Q: What does DFT (r2SCAN) give for Zr(SeO₃)₂ (P2₁/c)?
A: The electron effective mass is 1.10 m_e.